Crystal	Space group	Case	Theory	Ionization energy [eV]
pyrochlore Bi2O7Pt2	-	(110) slab	r2SCAN	5.04
NaBiF4	P4/mmm	(101) surface	r2SCAN	7.45
AlF5Li2	Cmcm, orthorhombic	(001) slab	r2SCAN	8.96
chalcopyrite As2BeSi	-	(110) slab	r2SCAN	5.45
AlFO	Pnma, orthorhombic	(010) slab	r2SCAN	7.88
NiO4Te	P21/c, monoclinic	(11-1) slab	r2SCAN	7.15
Cu2CdGeTe4	I-42m	(001) surface	r2SCAN+rVV10	4.83
AgAlCdTe3	Cm, monoclinic	(010) slab	r2SCAN	5.42
Mg3Ga2Se6	C2	(001) surface	r2SCAN	6.36
Ti5Te8	C2/m	(11-1) surface	r2SCAN	4.79
RbFe2Te3	Cmcm	(010) surface	r2SCAN	4.59
NiGeTeO6	P42nm	(110) surface	r2SCAN+U	7.24
S2SeZn3	Cc, monoclinic	(010) slab	r2SCAN	6.20
La2ZnNiO6	R-3	(10-14) surface, no spin	r2SCAN+U	6.40
La2O9SiTi2	C2/m, monoclinic	(11-2) slab	r2SCAN	6.42
CN2Zn	I-42d, tetragonal	(110) slab	r2SCAN	6.31
Lu4Mg3O9	R32, rhombohedral	(10-17) slab	r2SCAN	5.63
As2GeMg	I-42d, tetragonal	(110) slab	r2SCAN+rVV10	5.44
Cu2S2Sr	I41/amd, tetragonal	(100) slab	r2SCAN	4.60
GaNO2Zn2	Cmc21, orthorhombic	(100) slab	r2SCAN+rVV10	5.77
NSb3Sn2Zn2	C2, monoclinic	(001) slab	r2SCAN	4.56
ecandrewsite (O3TiZn)	-	(0001) slab	r2SCAN+rVV10	6.61